(001)-oriented AlBe2Au4Ir2 surface (space group I4/mmm), slab: large | RPBE | E_ad of H using RPBE 0.23 eV | E_ad of O using RPBE 2.64 eV | RPBE adsorption energy of H relative to that of O -2.40 eV
AuI (space group P3221), interstitial H | the study of a defect (r2SCAN+rVV10, against HSE06's band edges, with one trapped carrier's self-interaction removed) | defect formation energy at mid-gap under the most favorable growth conditions 1.59 eV
Sc2LiTe4 (space group C2/m) | r2SCAN+rVV10 | ΔE_f -1.25 eV per atom
Ga3Ni8LiO16 (space group C2) | r2SCAN+U | maximum local moment m_max 1.63 Bohr magnetons | magnetization 0.43 T | abs(P(E_F)) 100 % | lowest energy among non-FM spin configurations, referenced to FM 7 meV per magnetic atom